{"compound": "a-InGaZnO4 model prepared by cooling at 3 K/ps", "system": "In atom (bonded to 5 O; to 6 O without the defect; 2.24 Å from the defect) at an O vacancy (charge +2; the missing O was bonded to 1 In, 2 Ga and 1 Zn; nearest metals In at 2.2 Å, Zn at 2.4 Å, Ga at 2.5 Å, Ga at 2.8 Å and In at 3.1 Å)", "method": "LAK on r²SCAN geometries", "remark": "such values missed their lab check, which had only other elements; a learned potential made the glass", "quadrupole coupling C_Q of ¹¹⁵In [MHz]": -195}